First-principles data

r2SCAN+D4 run on NH2Cl [Cmc21] finished: net magnetic moment = 0.00 μB/atom
r2SCAN run on Pt₄B₃ [C2/m] finished: net magnetic moment = 0.00 μB/atom
r2SCAN run on LaP₂ [Pnma] finished: net magnetic moment = 0.00 μB/atom
r2SCAN run on SrCaTiO4 [Cmcm] finished: net magnetic moment = 0.00 μB/atom
r2SCAN+U run on NaMnFeO₃ [C222] finished: net magnetic moment = 0.00 μB/atom
r2SCAN+rVV10 run on MgFeBr4 [R-3m] finished: net magnetic moment = 0.00 μB/atom
r2SCAN run on LuNi [Pnma] finished: net magnetic moment = 0.00 μB/atom
PBE run on RhAs [P213] finished: net magnetic moment = 0.00 μB/atom